Simulation summary

CaCuSi (space group P6₃/mmc, hexagonal) | r²SCAN+rVV10 | computed energy band gap: 0.00 eV